DFT results

Within DFT (r2SCAN), trigonal Ta₃W₂Mo₄ in P3̄m1 is found to have a nearest-neighbour Ta–Mo distance of 2.73 Å and a nearest-neighbour W–Mo distance of 2.74 Å. SnIrO4 in Cmmm was studied in DFT (r2SCAN), where its Sn 5s PDOS at E_F (states/eV/Sn atom) equals 0.006, its Sn 5p PDOS at E_F (states/eV/Sn atom) equals 0.009, its Ir 5d PDOS at E_F (states/eV/Ir atom) equals 0.50 and its O 2p PDOS at E_F (states/eV/O atom) equals 0.076. Within DFT (r2SCAN), orthorhombic CaNi₄Ge in Cmmm is found to have a bulk resistivity times mean free path along the axis where the product is largest of 17.2 ×10⁻¹⁶ Ω m². Within r²SCAN+rVV10, Y6SiTe5 in C2/m is found to have an average QTAIM charge of Y of 1.65 e, an average QTAIM charge of Si of -2.44 e and an average QTAIM charge of Te of -1.50 e. Within DFT (r2SCAN), rhombohedral Sc₄CuAu₃ in R3̄m is found to have an ε_2 at 3 eV excluding the intraband (Drude) term of 7.7 and an ε_2 at 5 eV excluding the intraband (Drude) term of 7.9. Sc6CSe5 in C2/m was studied in hybrid DFT (HSE06), where its calculated bandgap equals 0.00 eV. Within DFT (r2SCAN), cubic Sc₃Ga₅O₁₂ in Ia3̄d is found to have a bulk modulus K of 181 GPa. C19H12CoN4O4 in Cc was studied in r²SCAN+rVV10, where its average QTAIM charge of Co equals 1.38 e, its average QTAIM charge of C equals 0.34 e, its average QTAIM charge of O equals -1.26 e, its average QTAIM charge of N equals -1.10 e and its average QTAIM charge of H equals 0.13 e.